Simulation summary

Crystal & Space group & Theory & Theoretical E$_{gap}$ [eV] \\
\hline
Ba2MgBi2 & Cmc21 & HSE06 & 0.95 \\
monoclinic PdNpI$_6$ & C2/m & HSE06 & 1.59 \\
Y6As2PTe3 & C2/m & r²SCAN+rVV10 & 0.00 \\
rhombohedral ordered Sn$_{0.8}$Ge$_{0.2}$Te$_{0.8}$Se$_{0.2}$ & R3m & HSE06 & 0.35 \\
Rb3ScNb2O8 & P-3m1 & HSE06 & 5.61 \\
orthorhombic Rb$_2$TlCo$_2$F$_7$ & Imm2 & HSE06 & 5.11 \\
tetragonal Co$_2$PdPt & P4/nmm & HSE06 & 0.00 \\
monoclinic Mn$_3$F$_8$ & Cc & HSE06 & 2.99 \\
(BBrCl2)(BCl3) & Pm & HSE06 & 5.37 \\
rhombohedral Tl$_3$Mn$_3$VS$_8$ & R$\bar{3}$m & HSE06 & 0.00 \\
Ba2HfTe2S2 & I4/mmm & HSE06 & 0.81 \\
monoclinic K$_2$Na$_2$IrO$_4$ & P2$_1$/c & HSE06 & 2.55 \\
triclinic K$_2$FeMo$_2$O$_8$·2H$_2$O & P$\bar{1}$ & r²SCAN+U & 2.54 \\
tetragonal Ba$_2$Au$_4$Ga$_3$Sb & P$\bar{4}$m2 & r²SCAN & 0.00 \\
Ni2Pd2Pt5 & C2/m & HSE06 & 0.00 \\
orthorhombic NaHg$_2$F$_5$ & Cmcm & r²SCAN & 1.92 \\